Crystal & Symmetry & Functional & Volume-normalised absorption cross-section of a small spherical particle in water over 400–700 nm [μm²/μm³] & Volume-normalised absorption cross-section of a small spherical particle in water over 700–1350 nm [μm²/μm³] \\
\hline
In3Sr2 & Cmce, No. 64 & r²SCAN & 20 & 4.6 \\
Ca8InMg2 & Imm2, No. 44 & r²SCAN & 48 & 6.4 \\
PdRh4Ta3 & Pmma, No. 51 & r²SCAN & 10 & 3.8 \\
Ga2SSc4 & C2/m, No. 12 & r²SCAN & 21 & 6.9 \\
VNi6Zn5 & Cmmm & r²SCAN & 15 & 3.9 \\
RhTa5 & Cmmm, No. 65 & r²SCAN & 13 & 3.4 \\
CRu6Zr2 & Fm-3m, No. 225 & r²SCAN & 8.3 & 6.0 \\
AgCY2 & R-3m, No. 166 & r²SCAN & 18 & 6.0 \\
SrPdGa & P-6m2 & r²SCAN & 33 & 10 \\
YScNb2Ge2 & P4mm & r²SCAN & 12 & 4.8 \\
Fe3Ni3Rh2 & Pmmm, No. 47 & r²SCAN & 11 & 4.1 \\
Ir4Nb5Ru & P4/mmm, No. 123 & r²SCAN & 7.9 & 6.2 \\
LiLaBi2 & P4/nmm & r2SCAN+rVV10 & 13 & 9.3 \\
Ir9LaSc2 & R-3m, No. 166 & r²SCAN & 11 & 2.9 \\
Ge2PdPtSr & P4/nmm, No. 129 & r²SCAN & 32 & 4.4 \\
MgCu4Bi & F-43m & r²SCAN & 14 & 3.4 \\
Cu3MnSe4 & P-43m, No. 215 & r²SCAN & 14 & 12 \\
Ag4ScY & Cmmm, No. 65 & r²SCAN & 20 & 6.9 \\
AlAuLu & P-62m, No. 189 & r²SCAN & 16 & 4.8 \\
Bi2CoZr4 & I4/mcm, No. 140 & r²SCAN & 13 & 4.6 \\
Mg2Rh3Si & Cmmm, No. 65 & r²SCAN & 19 & 6.0 \\
Ti5Fe4Co & P4/mmm & r²SCAN & 7.6 & 3.8 \\
CoNi4Rh4 & I4/mmm & r²SCAN & 11 & 2.5 \\
AuO2PdRb5 & P4/mmm, No. 123 & r2SCAN+rVV10 & 11 & 3.7 \\